Computed values

When Ba2Mn2F11 (space group No. 145) is calculated with r2SCAN+U, the average volume per atom is 15 Å³ per atom. We ran r2SCAN meta-GGA on Sn5Si (space group No. 44) and found that its net spin moment is 0.0 μB/atom. We ran r2SCAN meta-GGA on MgTaN2 (space group No. 166) and found that its average volume per atom is 10 Å³ per atom. We ran r2SCAN meta-GGA on BaIn2RuO6 (space group No. 146) (remark: the magnetic order is undecided) and found that its largest local moment is 1.28 Bohr magnetons, its net magnetization is 0.06 T, its magnitude of the spin polarisation P at the Fermi energy is 21 % and its energy gain of the FM state over the most stable alternative spin configuration is -13 meV per magnetic atom.